{"formula": "thermal ALD growth of Rh on the Rh(211) surface by alternating (η5-C5H5)Rh(η4-C4H6) and NH3 pulses", "case": "doses: 10 Pa for 2 s then 100 Pa for 10 s, with 5 s purges", "xc": "a mean-field microkinetic model on rev-vdW-DF2 (worse than guessing on published processes)", "remark": "this model missed its lab check; every site acts as a step edge in the model; the precursor already loosens a ligand as it lands; the model has no sink for the precursor's carbon, so any that stays limits growth; no growth of Rh, with solid C favoured; that may be false, as this functional puts deposition too far uphill", "net Rh growth per cycle at 100 °C [atoms/nm²]": 0.00, "net Rh growth per cycle at 200 °C [atoms/nm²]": 0.00, "net Rh growth per cycle at 300 °C [atoms/nm²]": 0.00}